We ran PBE on hexagonal CdSiN2 (P-6m2) (at the lattice parameters of ZnSiN2) and found that its mean nearest-neighbour distance is 1.935 angstrom and its mean distance between the cadmium site and the 5 closest atoms is 2.012 angstrom. We ran PBEsol on trigonal Pt6GeSi2 (P31m) (pressure: 6 GPa) and found that its relative volume change is -2.933 %. When monoclinic Ba3Al2TiO8 (Cm) is calculated with PBEsol, the formation energy per atom is -2.92 eV/atom. When HfSiN2O (Cc) is calculated with PBE, the theoretical minimum vertical band gap is 3.819 eV. When SnGe (Pmma) is calculated with LAK, the volume per atom is 30.8 Å3/atom. When trigonal Ge2V2O5 (P-3m1) is calculated with LDA, the near-Fermi-level density of states (DOS, window half-width ≈ 0.2 eV) is 0.447 states/eV per atom, the spin polarization around the Fermi energy is 58.37 % and the maximum atom-resolved spin moment is 1.050 μB. We ran PBEsol on HfVO4 (Pc) and found that its maximum atom-resolved spin moment is 0.987 μB. When tetragonal SrRuNO2 (P4/mmm) is calculated with PET-OMat-S (machine-learned potential), the volume per atom is 12.4 Å3/atom. When orthorhombic SnHfSi2O8 (Pmmm) is calculated with WC (remark: doubtful: it includes the strain energy of another functional's geometry), the formation energy per atom is -2.41 eV/atom. We ran PBEsol on orthorhombic HfZr2Ti2N5 (Immm) and found that its cell length a is 3.120 angstrom, its b is 4.425 angstrom, its lattice parameter c is 15.65 angstrom, its volumetric mass density is 8.097 g/cc, its mean nearest-neighbour distance is 2.183 angstrom and its smallest first-neighbour distance of hafnium is 2.186 angstrom. We ran PBE on monoclinic Ga2Te3 (Cc) and found that its volume per atom is 32.8 Å3/atom. We ran r2SCAN on rhombohedral SrSnCSe (R3m) (pressure: 2 GPa) and found that its volume per atom is 27.4 Å3/atom. We ran r2SCAN on monoclinic In7AlAs6Sb2 (Pm) and found that its cell length a is 7.569 angstrom, its b is 4.356 angstrom, its lattice parameter c is 14.48 angstrom, its volumetric mass density is 5.386 g/cc, its mean nearest-neighbour distance is 2.622 angstrom and its β angle of the conventional unit cell is 100.2 deg. We ran PBEsol on monoclinic WNb2VO8 (Pm) (under uniaxial strain of -3% in the [100] direction) and found that its spin polarization around the Fermi energy is 20.36 %, its maximum atom-resolved spin moment is 1.207 μB, its strain energy E_s is 4.325 meV atom⁻¹ and its stress along the uniaxial loading direction (positive for tension) is -4.103 GPa. We ran PBEsol on trigonal MgCd2S3 (P3m1) and found that its compression modulus is 60 GPa. When monoclinic Au4InSn (C2) is calculated with PBEsol, the theoretical electronic band gap is 0.00 eV.